Computed values

DD-r²SCAN gives the vacancy-S pair (Vac$_\text{Ge}$–S$_\text{Ge}$) in diamond-cubic Ge (total magnetic moment 0 μB for q = 0 and 1 μB for q = -1) (remark: the spin is unsure; depends on the cell's size; such values missed their lab check) an E$_{em}$ for electron capture at q = 0 (vertical, if radiative) of 0.43 eV, a vertical optical transition energy for electron ionization at q = -1 of 0.51 eV, a vertical luminescence energy for valence-band hole capture, initial defect charge -1 of 0.19 eV and a vertical photoionization energy for hole emission from charge state 0 of 0.27 eV.
DD-r²SCAN gives Sc on Ga's site next to interstitial N in wurtzite GaN (P63mc) (net spin 2 μB at charge +1 and 1 μB at charge 0) (remark: such values missed their lab check) an E$_{em}$ for electron capture at q = +1 (vertical, if radiative) of 0.74 eV, a vertical optical transition energy for electron ionization at q = 0 of 3.06 eV, a vertical luminescence energy for valence-band hole capture, initial defect charge 0 of 0.63 eV and a vertical photoionization energy for hole emission from charge state +1 of 2.95 eV.
HSE06 gives the vacancy-Zr pair (Vac$_\text{Si}$–Zr$_\text{Si}$) in alpha-quartz SiO$_2$ (total magnetic moment 0 μB for q = 0 and 1 μB for q = -1) (remark: a lower electronic state was found; such energies were too low in their lab check) an E$_{em}$ for electron capture at q = 0 (vertical, if radiative) of 0.29 eV, a vertical optical transition energy for electron ionization at q = -1 of 7.80 eV and a vertical photoionization energy for hole emission from charge state 0 of 7.53 eV.
HSE06 predicts that the vacancy-N pair (Vac$_\text{O}$–N$_\text{O}$) in monoclinic HfO$_2$ (P2$_1$/c, no. 14) (O sites with 4 Hf ligands, mean bond length 2.20 Å, and 4 Hf ligands, mean bond length 2.20 Å, net spin moment 1 μB when the charge is 0 and 0 μB when it is -1, metastable geometry at charge 0) (remark: the host also self-traps holes; such energies were too low in their lab check) has a vertical luminescence energy for valence-band hole capture, initial defect charge -1 of 3.01 eV and a vertical photoionization energy for hole emission from charge state 0 of 4.93 eV.
HISS predicts that Ti on Mg's site in MgO (Fm-3m) (net spin 0 μB at charge +2 and 1 μB at charge +1) (remark: such values missed their lab check) has an E$_{em}$ for electron capture at q = +2 (vertical, if radiative) of 3.10 eV, a vertical optical transition energy for electron ionization at q = +1 of 5.90 eV, a vertical luminescence energy for valence-band hole capture, initial defect charge +1 of 1.91 eV and a vertical photoionization energy for hole emission from charge state +2 of 4.71 eV.
DD-r²SCAN predicts that Ge on Si's site next to Mg on Si's site in 4H-SiC (P63mc) (on the hexagonal site of Si and the quasi-cubic site of Si, net spin 2 μB at charge 0 and 1 μB at charge -1) (remark: the pair isn't bound at some charges; such values missed their lab check) has an E$_{em}$ for electron capture at q = 0 (vertical, if radiative) of 2.32 eV, a vertical optical transition energy for electron ionization at q = -1 of 2.99 eV, a vertical luminescence energy for valence-band hole capture, initial defect charge -1 of 0.51 eV and a vertical photoionization energy for hole emission from charge state 0 of 1.18 eV.
r²SCAN gives the vacancy-La pair (Vac$_\text{O}$–La$_\text{Zr}$) in ordered Hf$_{0.5}$Zr$_{0.5}$O$_2$ (Pc, no. 7) (O site, 1 Hf + 2 Zr neighbours at a mean 2.11 Å, net moment 0 μB at charge +1 and 1 μB at charge 0) (remark: the host also self-traps holes; such energies were too low in their lab check) a vertical luminescence energy for valence-band hole capture, initial defect charge 0 of 2.11 eV and a vertical photoionization energy for hole emission from charge state +1 of 4.21 eV.
DD-r²SCAN gives the vacancy-N pair (Vac$_\text{As}$–N$_\text{As}$) in cubic GaAs (total magnetic moment 0 μB for q = +1 and 1 μB for q = 0) (remark: one charge is never the lowest (negative U); such values missed their lab check) an E$_{em}$ for electron capture at q = +1 (vertical, if radiative) of 0.07 eV, a vertical optical transition energy for electron ionization at q = 0 of 1.09 eV, a vertical luminescence energy for valence-band hole capture, initial defect charge 0 of 0.26 eV and a vertical photoionization energy for hole emission from charge state +1 of 1.28 eV.
HSE06 predicts that a H interstitial in wurtzite BeO (P6$_3$mc, no. 186) (total magnetic moment 1 μB for q = 0 and 0 μB for q = -1) (remark: one charge is never the lowest (negative U); such energies were too low in their lab check) has an E$_{em}$ for electron capture at q = 0 (vertical, if radiative) of 2.29 eV, a vertical optical transition energy for electron ionization at q = -1 of 7.23 eV, a vertical luminescence energy for valence-band hole capture, initial defect charge -1 of 2.34 eV and a vertical photoionization energy for hole emission from charge state 0 of 7.27 eV.
r²SCAN gives a Si interstitial in diamond cubic Si (Fd-3m, no. 227) (total magnetic moment 0 μB for q = 0 and 1 μB for q = -1) (remark: one charge would lose its carrier to a band; such energies were too low in their lab check) a vertical luminescence energy for valence-band hole capture, initial defect charge -1 of 0.73 eV.
HISS gives a Li substitutional in C (Fd-3m, no. 227) (total magnetic moment 3 μB for q = 0 and 2 μB for q = -1) (remark: the spin is unsure; a lower electronic state was found; such values missed their lab check) an E$_{em}$ for electron capture at q = 0 (vertical, if radiative) of 2.93 eV, a vertical optical transition energy for electron ionization at q = -1 of 3.50 eV, a vertical luminescence energy for valence-band hole capture, initial defect charge -1 of 2.52 eV and a vertical photoionization energy for hole emission from charge state 0 of 3.09 eV.
r²SCAN gives interstitial B in BN (F-43m) (net spin 1 μB at charge 0 and 0 μB at charge -1) (remark: such energies were too low in their lab check) an E$_{em}$ for electron capture at q = 0 (vertical, if radiative) of 0.56 eV, a vertical optical transition energy for electron ionization at q = -1 of 1.54 eV, a vertical luminescence energy for valence-band hole capture, initial defect charge -1 of 3.46 eV and a vertical photoionization energy for hole emission from charge state 0 of 4.44 eV.
HISS gives the vacancy-O pair (Vac$_\text{N}$–O$_\text{N}$) in β-Si$_3$N$_4$ (N sites with 3 Si ligands, mean bond length 1.73 Å, and 3 Si ligands, mean bond length 1.74 Å, net spin moment 0 μB when the charge is +2 and 1 μB when it is +1, metastable geometry at charge +2) (remark: one charge is never the lowest (negative U); the pair isn't bound at some charges; such values missed their lab check) an E$_{em}$ for electron capture at q = +2 (vertical, if radiative) of 2.35 eV, a vertical optical transition energy for electron ionization at q = +1 of 5.91 eV, a vertical luminescence energy for valence-band hole capture, initial defect charge +1 of 0.71 eV and a vertical photoionization energy for hole emission from charge state +2 of 4.27 eV.
HSE06 gives a Te interstitial in zinc-blende CdTe (total magnetic moment 1 μB for q = +1 and 0 μB for q = 0) (remark: such energies were too low in their lab check) an E$_{em}$ for electron capture at q = +1 (vertical, if radiative) of 0.89 eV, a vertical optical transition energy for electron ionization at q = 0 of 1.43 eV, a vertical luminescence energy for valence-band hole capture, initial defect charge 0 of 0.08 eV and a vertical photoionization energy for hole emission from charge state +1 of 0.62 eV.
HISS gives N on O's site in hexagonal La2O3 (P-3m1) (net spin 1 μB at charge +6 and 0 μB at charge +5, in a metastable form at charge +5) (remark: it has rearranged away from the named sites; one charge is never the lowest (negative U); an unsure charge correction; such values missed their lab check) an E$_{em}$ for electron capture at q = +6 (vertical, if radiative) of 3.13 eV.
HISS gives a Sn-for-Zn substitution in sphalerite ZnSe (total magnetic moment 0 μB for q = +2 and 1 μB for q = +1) (remark: such values missed their lab check) an E$_{em}$ for electron capture at q = +2 (vertical, if radiative) of 0.73 eV, a vertical optical transition energy for electron ionization at q = +1 of 1.91 eV, a vertical luminescence energy for valence-band hole capture, initial defect charge +1 of 0.95 eV and a vertical photoionization energy for hole emission from charge state +2 of 2.13 eV.